{"formula": "SiGe", "sg": "P3m1", "case": "In substituting for Si, 1 in 18", "xc": "PBE", "remark": "doubtful", "energy of substitution [eV]": 0.67}
{"formula": "WMoSe₄", "sg": "P-6m2", "case": "chromium-for-molybdenum substitution, on 1 of 4 sublattice sites", "xc": "PBE", "remark": "doubtful: it includes the strain energy of another functional's geometry", "energy of substitution [eV]": 0.85}